Computed values

Q: What does RPBE + transition-state theory with r²SCAN vibrations give for the Ir vacancy on Ir/Si-terminated MnP-type IrSi(010) (ideal cut) (remark: the same calculation in r2SCAN missed its lab check on pure metals' adatoms; the perfect crystal would probably distort at 0 K; a lower path may exist; this ideal face wouldn't be stable in equilibrium; the crystal distorts easily, so it may depend on the cell; may not be converged with the cell's size)?
A: The log10 of the mass-transfer surface diffusivity δ_s·D_s in cm^3/s across [100] at 100 °C, stoichiometric composition is -50.7, the log10 of the mass-transfer surface diffusivity δ_s·D_s in cm^3/s across [100] at 300 °C, stoichiometric composition is -36.5 and the log10 of the mass-transfer surface diffusivity δ_s·D_s in cm^3/s across [100] at 400 °C, stoichiometric composition is -32.6.